{"compound": "Rb2Ce2CdSe6", "space_group": "C2/m, No. 12", "method": "r²SCAN+rVV10 shifted to the HSE06 gap", "calculated excess of the optical onset over the energy gap [eV]": 0.16, "lowest photon energy with direct absorption coefficient α_dir ≥ 10 μm⁻¹ [eV]": 2.13, "direct absorption coefficient at 589 nm [per μm]": 6.9, "ideal solar cell efficiency for a 0.5 μm thick absorber with direct absorption only [%]": 21.0}
{"compound": "Tl2S3", "space_group": "Cmc21, No. 36", "method": "r²SCAN+rVV10", "number of 6s electrons per thallium atom in filled states": 1.9, "normalized first moment of the occupied Tl 6s projected density of states about the VBM [eV]": -4.82, "number of 6p electrons per thallium atom in filled states": 0.9, "number of 3p electrons per sulfur atom in filled states": 4.3, "normalized first moment of the occupied S 3p projected density of states about the VBM [eV]": -3.52}
{"compound": "Mg3Ag2Zn7", "space_group": "R-3m, No. 166", "method": "r2SCAN meta-GGA", "bulk elastic modulus [GPa]": 82}
{"compound": "PaPu6O12", "space_group": "R-3, No. 148", "method": "HSE06 hybrid DFT", "calculated minimum vertical gap between the valence and conduction bands [eV]": 0.15}
{"compound": "Mg2Pd3Au3", "space_group": "Pmmm, No. 47", "method": "r2SCAN meta-GGA", "magnesium electric field gradient (Vzz) [×10²¹ V/m²]": 0.28, "asymmetry parameter η of the Mg EFG tensor": 0.86, "Mg quadrupolar coupling constant CQ (absolute value) [MHz]": 1.33, "highest-frequency Mg NQR line [MHz]": 0.360}
{"compound": "Zr2V3Co", "space_group": "R-3m, No. 166", "method": "r2SCAN meta-GGA", "dNN(V–Co) [Å]": 2.55, "dNN(Zr–V) [Å]": 2.97}
{"compound": "V6O7F5", "space_group": "C2, No. 5", "method": "r²SCAN+U", "net magnetic moment μ [Bohr magnetons per atom]": 0.6}
{"compound": "Rb2KNaH4", "space_group": "Cmcm, No. 63", "method": "r2SCAN meta-GGA", "E_hull [meV atom⁻¹]": 65, "cohesive energy (E_coh) [eV/atom]": 1.80, "density ρ [g cm⁻³]": 2.02}
{"compound": "TiPd2Cu", "space_group": "I4/mmm, No. 139", "method": "r2SCAN meta-GGA", "Bader volume averaged over Ti sites [Å³]": 9.5, "Bader volume averaged over Pd sites [Å³]": 17.1, "Bader volume averaged over Cu sites [Å³]": 12.5}
{"compound": "C12H10CdCl2N2O6", "space_group": "P21/c, No. 14", "method": "r²SCAN with spin–orbit coupling", "magnitude of the valence-band spin splitting [meV]": 0.00, "valence-band spin-splitting coefficient α [eV Å]": 0.00, "conduction-band spin splitting [meV]": 0.00, "spin-splitting coefficient α for conduction electrons [eV Å]": 0.00}
{"compound": "Y2Ni2Al3", "space_group": "C2/m, No. 12", "method": "r2SCAN meta-GGA", "heat of formation [eV/atom]": -0.6}
{"compound": "In2SnBi", "space_group": "P4mm, No. 99", "method": "r²SCAN+rVV10", "ρ × λ (worst axis) [×10⁻¹⁶ Ω m²]": 13.4}
{"compound": "CaCuAg2Al2", "space_group": "Cmmm", "method": "r2SCAN meta-GGA", "Ca 3d projected DOS at the Fermi level (states/eV per Ca atom)": 0.46, "Cu 3d projected DOS at the Fermi level (states/eV per Cu atom)": 0.068, "Ag 4d projected DOS at the Fermi level (states/eV per Ag atom)": 0.049, "Al 3p projected DOS at the Fermi level (states/eV per Al atom)": 0.38}
{"compound": "LiLa5Si4ON10", "space_group": "P1, No. 1", "method": "r2SCAN meta-GGA", "C44 [GPa]": 85.5, "C55 [GPa]": 75.3, "C66 [GPa]": 84.4, "C14 [GPa]": -11.2, "C15 [GPa]": 3.1, "C16 [GPa]": -3.8}
{"compound": "MgPd2As", "space_group": "Pnma, No. 62", "method": "r2SCAN meta-GGA", "interband ε2 at 0.5 eV": 60, "interband ε2 at 0.75 eV": 32, "interband ε2 at 1 eV": 25, "interband ε2 at 1.25 eV": 23, "interband ε2 at 1.5 eV": 17, "interband ε2 at 2 eV": 14}
{"compound": "Mn3Fe2Ge3", "space_group": "P63/mcm, No. 193", "method": "r2SCAN meta-GGA", "net magnetization [T]": 1.55, "spin polarization P at the Fermi energy [%]": -34}
{"compound": "HgPuH2Cl8", "space_group": "P-1, No. 2", "method": "r²SCAN+rVV10", "Bader volume averaged over Hg sites [Å³]": 19.7, "Bader volume averaged over Pu sites [Å³]": 18.0, "Bader volume averaged over H sites [Å³]": 3.5, "Bader volume averaged over Cl sites [Å³]": 31.6}
{"compound": "Pa2AgAl3", "space_group": "P63/mmc", "method": "r2SCAN meta-GGA", "atomic volume [Å³/atom]": 20}
{"compound": "Ca2PtAuAl4", "space_group": "Amm2, No. 38", "method": "r2SCAN meta-GGA", "bandgap calculated with spin–orbit coupling (SOC) [eV]": 0.00}
{"compound": "K4(O2)6Cl", "space_group": "Im-3, No. 204", "method": "r²SCAN shifted to the HSE06 gap", "direct absorption coefficient at 589 nm [per μm]": 8.5, "ideal solar cell efficiency for a 0.5 μm thick absorber with direct absorption only [%]": 22.6}
{"compound": "MoTeSe", "space_group": "R3m, No. 160", "method": "HSE06 hybrid DFT", "calculated minimum vertical gap between the valence and conduction bands [eV]": 1.68, "bandgap calculated with spin–orbit coupling (SOC) [eV]": 1.13, "calculated min. direct gap (incl. SOC) [eV]": 1.49}
{"compound": "YbAuCd", "space_group": "Pnma, No. 62", "method": "r2SCAN meta-GGA", "450 nm reflectance [%]": 62, "550 nm reflectance [%]": 58, "633 nm reflectance [%]": 66, "650 nm reflectance [%]": 67}
{"compound": "Ba4PdO6", "space_group": "R-3c, No. 167", "method": "r2SCAN meta-GGA", "electron band mass [mₑ]": 4.00}
{"compound": "Mn3Fe2V(PO4)6", "space_group": "P1, No. 1", "method": "r²SCAN+U", "vanadium electric field gradient (Vzz) [×10²¹ V/m²]": -10.2, "asymmetry parameter η of the V EFG tensor": 0.40, "V quadrupolar coupling constant CQ (absolute value) [MHz]": 12.9, "highest-frequency V NQR line [MHz]": 2.72}